Computed values

r2SCAN run on amorphous InZnO_x (In/Zn = 1/3), O atom (bonded to 4 Zn; 3.29 Å from the defect) at an O vacancy holding one H (charge +1; as H on metal; the missing O was bonded to 4 Zn; nearest metals Zn at 1.9 Å, Zn at 2.0 Å, Zn at 2.0 Å, Zn at 3.0 Å and Zn at 3.5 Å) (remark: not checked against measurements; a learned potential made the glass; without the cell's charged background, about 0.2 eV higher per unit of positive charge; with the core hole its sign may differ) finished: O 1s binding energy shift in the initial-state approximation, relative to the O mean in the pristine film = -0.36 eV, O 1s binding energy shift in the initial-state approximation, relative to the same atom without the defect = 0.00 eV
harmonic transition-state theory on RPBE//rev-vdW-DF2 run on reaction Si2H6* → 2 SiH3* on Si-terminated TaSi2(10-12) precovered with 6.5 I per nm², surface cell area 1.53 nm² (remark: the surface itself rearranges; an adsorbed state may be short-lived; the layer rearranges into a higher form than its reference, and a lower one may exist; the search may have missed a lower arrangement of the layer; no saddle, and the path may rise further; the reactant is unbound in this method, so this means little) finished: log10(kf/s⁻¹) at 200 °C = -20.4, log10(kf/s⁻¹) at 300 °C = -15.3, log10(kf/s⁻¹) at 400 °C = -11.7
r2SCAN+rVV10 run on Pca2₁ Hf0.5Zr0.5O2 with 12.5% Ti on the cation sites, film orientation (001), -2% biaxial strain, Hf14Zr14Ti4O64 simulation cell, one quasi-random structure finished: calculated density = 8.092 g/cm3, effective polar phonon frequency = 314 cm⁻¹
r2SCAN+rVV10 run on anatase TiO2 with 1 Nd for Ti and 1 Ta for Ti in 16 formula units, lowest arrangement found, stress-free, space group P1 (remark: not checked against measurements; 4f levels left out) finished: O contribution to the valence band maximum = 0.96, fractional contribution of titanium to the conduction band edge = 0.95
r2SCAN+rVV10 on r2SCAN geometries run on Ag interstitial in hydrogenated amorphous silicon nitride (a-SiN:H, 20 at.% H), average of the lowest-energy sites of the cells (remark: not checked against measurements; the glass is a bond-switching model; the guest binds to a flaw of the glass in some cells) finished: transition level (+/-) above Ev = 2.22 eV
r2SCAN+rVV10 run on SiOₓ glass (x = 1.75, simulated as Si40O70), reaction Si-Si + H2 → Si-H + H-Si of one molecule with one Si-Si bond, at one 2.33 Å bond picked for a low transition state and as typical, with the attacked Si bonded to 3 O and 1 Si, and the leaving Si to 2 O and 2 Si at angles of 103°, 113° and 114° to the bond, at the transition state (remark: the glass is a bond-switching model; other bonds change too) finished: Bader effective charge of the Si being attacked = 2.96 e, AIM charge on the departing silicon atom = 2.40 e, q_Bader(attacking H of the molecule) = -0.71 e, net atomic charge of the transferred H from Bader analysis = -0.49 e
LAK on r2SCAN geometries run on amorphous InGaZnO_x (In/Ga/Zn molar ratio 1/4/1), O atom (bonded to 3 Ga; 2.69 Å from the defect) at an O vacancy (charge +2; the missing O was bonded to 1 In, 1 Ga and 1 Zn; nearest metals Ga at 2.4 Å, Zn at 2.6 Å, In at 2.6 Å, Ga at 2.8 Å and Ga at 2.9 Å) (remark: such values missed their lab check; a learned potential made the glass) finished: ¹⁷O quadrupolar coupling constant C_Q = 6.49 MHz
harmonic transition-state theory on RPBE//rev-vdW-DF2 run on reaction Co(acac)3* → Co(CH3C(O)CHC(CH2)O)(acac)2* + H* on Si-terminated CoSi2(111) precovered with 2.0 acac per nm², 1.49 nm² cell, acac: acetylacetonate (remark: may be too fast, as any rise to the separated fragments isn't counted; the reactant is unbound in this method, so this means little) finished: log10(kf/s⁻¹) at 200 °C = -7.8, log10(kf/s⁻¹) at 300 °C = -4.4, log10(kf/s⁻¹) at 400 °C = -2.0
HSE06 run on α-Al2O3, magnesium-silicon pair (Mg_Al–Si_Al), charge +1, spin 1/2, about C1 symmetry, nucleus: Mg with 6 O at 1.93 to 2.33 Å, part of the defect, 2.33 Å from the atom with the most spin (remark: the isotropic part lacks core polarization) finished: ²⁵Mg principal hyperfine coupling constant of smallest magnitude = 1.53 MHz, magnesium-25 hyperfine interaction along the principal axis of second-strongest coupling = 2.77 MHz, principal value of A(²⁵Mg) with the greatest magnitude = 2.77 MHz
HSE06-D3(BJ)//r2SCAN+rVV10 run on amorphous Si2N2O with NH2, OH and NH surface densities of 1.7, 3.4 and 3.4 nm⁻², respectively, etch step (*O)2Si(OH)2 + H2O(g) + H2O(g) → (*O)Si(OH)3 + *OH + H2O(g) (H2O breaking the Si-O back bond, with a second H2O as the proton's relay; once the site has reacted with 1 H2O), at the Si atom initially coordinated to four O atoms at 1.61, 1.62, 1.64 and 1.65 Å, breaking the 1.65 Å bond, 1.18 nm² supercell (remark: its edge-sharing tetrahedra may be unusually reactive; one patch of a glass that a learned potential made; one site of one small amorphous model; the reference surface relaxed to a lower form; the surface is metastable, as it has a lower form) finished: calculated E_LUMO − E_HOMO of the reacted thin slab (surface states counted, any gas product removed) = 5.29 eV, E_HOMO of the reacted slab (E_vac = 0, any gas product removed) = -6.41 eV, bottom of the slab's unoccupied states relative to vacuum at the end of the step, with any evolved gas removed = -1.11 eV
r2SCAN ΔSCF run on TiN(001)/amorphous Ta2O5/TiN(001) with an excess of 5.2 O atoms nm⁻², Ta atom (bonded to 1 N at 1.88 Å and 4 O at 1.90 to 2.04 Å; bonded to the added N; 3.8 Å into the amorphous Ta2O5 from the electrode's outer plane) at N on O's site (2.0 Å into the amorphous Ta2O5 from the electrode's outer plane) in a stack (remark: atoms' shifts narrowly missed their lab check; one small model of the interface; the shift's zero is unsure by a few tenths of an eV) finished: Ta 4f core-level shift relative to the mean binding energy 3 to 5.5 Å from the metal in defect-free amorphous Ta2O5 = -0.74 eV
RPBE run on Ta substituting for Ni at the Σ3 (112)[1-10] symmetric tilt grain boundary in NiAl with the CsCl structure, 1 solute atom per 0.80 nm² (remark: not checked against measurements) finished: ΔE_seg for the lowest-energy segregation site, bulk NiAl substitutional reference (negative = attractive) = -0.72 eV
r2SCAN run on MoSi2 (I4/mmm), vanadium incorporated on the molybdenum sublattice (remark: not checked against measurements; may not be converged with the cell's size) finished: heat of solution of vanadium (references: bulk V and bulk Mo) = 0.13 eV
r2SCAN on HSE06 geometries run on tetragonal SrTiO3 (I4/mcm), Tc on Ti's site, charge +1, spin 1, about C1 symmetry, nucleus: Ti with 6 O at 1.89 to 2.01 Å, 3.91 Å from the atom with the most spin (remark: hardly checked against measurements for such a metal; some of the distortion may be the host's own; in a test radical the isotropic part was over 25% off the all-electron value) finished: isotropic hyperfine parameter a for ⁴⁷Ti = 0.89 MHz, axial component of the ⁴⁷Ti hyperfine tensor, (A∥ − a_iso)/2 = -0.12 MHz
r2SCAN+rVV10 run on MgF2(110), ligand transfer F* + TiCl4 → Cl* + TiFCl3, which hands Cl to a top Mg atom (originally bonded to 5 F), 1.58 nm² cell (remark: the ligand ends on another atom) finished: zero-point energy correction to the reaction energy, from separated reactants to separated products = 0.00 eV
r2SCAN run on zinc-blende InP (F-43m), interstitial antimony atom, lowest-energy state along the hop path (remark: a rival form or path lies close; this method missed its lab check) finished: relaxation volume of the defect with charge +1, electron chemical potential at the VBM = 37.9 Å^3, ΔV_rel (q = +1, EF = EC) = 51.6 Å^3
r2SCAN molecular dynamics run on hydroxylated monoclinic HfO2(001), with 7.6 bridging OH per nm², then modified (OH replaced by Cl: 0.9 per nm²), recoil ejection of HfCl from the surface, collective outward surface-normal recoil of 18.21 eV on HfCl with its co-shared ligands, 5 Hf-O and 1 Cl-Hf substrate bonds, Hf 1.80 Å below the highest atom, 1.06 nm² cell, 0 K, one trajectory, ejecta = kicked atoms and ligands that came along, less those that separated (remark: may be off, as the trajectory didn't conserve energy well) finished: restoring force acting on the outgoing fragment, t = 140.8 fs = -2.02 eV/Å, restoring force acting on the outgoing fragment, t = 172.3 fs = -0.13 eV/Å, restoring force acting on the outgoing fragment, t = 205.3 fs = 2.46 eV/Å, restoring force acting on the outgoing fragment, t = 242.83 fs = 1.48 eV/Å, restoring force acting on the outgoing fragment, t = 283.3 fs = -0.38 eV/Å, restoring force acting on the outgoing fragment, t = 322.3 fs = -0.24 eV/Å
optB86b-vdW on r2SCAN geometries run on Ni2Si (Pnma), Y in solid solution, chemical potentials bounded by the elemental phases or spontaneous vacancy formation, competing compounds not considered (remark: the same calculation in r2SCAN missed its lab check; this route is in doubt) finished: equilibrium activation energy Q for diffusion via Ni vacancies in the Ni-rich limit, measured from its lowest-energy site = 3.80 eV, activation energy for Ni-vacancy-mediated diffusion at equilibrium under Si-rich conditions, referenced to the most stable site = 1.37 eV
r2SCAN+rVV10 run on S_O near the a-HfO2/monolayer MoS2 interface, interface 2, depth 0.9 Å into a-HfO2, 3 hafnium neighbors (remark: one site in one model; a nearby site is lower; a lower state of another sort isn't counted; includes a wider rearrangement of the stack; the same calculation in HSE06 missed its lab check) finished: effective correlation energy U for defect charge q = +1 = -0.79 eV
r2SCAN+rVV10 run on fluorinated Ia-3 In2O3(111) carrying 10.1 F per square nanometre, etch step *InF3 + HF(g) → *InF3-F + H (on 1 O) (HF splitting its H-F bond), at a site with one In that starts bonded to O at 2.09, O at 2.17, O at 2.29, F at 2.11, F at 2.16 and F at 2.24 Å, 1.78 nm² cell (remark: a surface atom is also pulled from its site; the surface has many forms, and lower ones may exist; charges from the smooth valence density) finished: total Bader charge of the gas-derived atoms in the adsorbed product state = -0.02 e
optB86b-vdW on r2SCAN geometries run on Ti5Si3 (P63/mcm), osmium diffusion via vacancies, substituting for Ti, as a complex with a vacant Ti site (remark: the same calculation in r2SCAN missed its lab check) finished: activation energy of diffusion at a fixed vacancy concentration = 2.95 eV
PBEsol run on RuAl (Pm-3m), kink in the step along [1-11] on the (110) surface, unreconstructed, from the vicinal (6 5 -2) surface with kinks 8.6 Å apart and terraces 8.0 Å wide, the sort of kink that has 0.5 fewer Al atoms than the crystal and its terraces would have, mean over the Al atoms with 10 neighbours within 3.09 Å finished: displacement u⊥ from the bulk lattice site (normal to the vicinal plane, positive outwards) = -0.02 Å, average relative bond-length change Δd/d_bulk = -0.8 %
r2SCAN with semicore states run on amorphous In-Ga-Zn oxide (In:Ga:Zn = 2:1:3), O atom (bonded to 3 In and 1 Ga at 1.89 to 2.43 Å), defect-free, quenched sample 4 (remark: such values missed their lab check; a learned potential made the glass) finished: ¹⁷O quadrupolar coupling constant C_Q = 3.39 MHz
RPBE ΔSCF on r2SCAN+rVV10 geometries run on O(2×1)/W(110) with threefold-hollow adsorption at θ_O = 0.5, Cl atom (bonded to 3 W of the surface) of reacted MoO2Cl2 (split into ClMoO2 (on W) and Cl (on W)), adsorbed at an areal density of 0.88/nm² (remark: not checked against measurements; other products may be lower) finished: ΔBE(Cl 2p3/2) vs. Cl bonded to Mo in MoO2Cl2(g) (adsorbate-free surface work function Φ added) = -2.32 eV